Formula & Space group & Functional & Cell volume per atom [Å³/atom] \\
\hline
Zr3C2As & P63/mmc, #194 & HSE06 hybrid DFT & 15.1 \\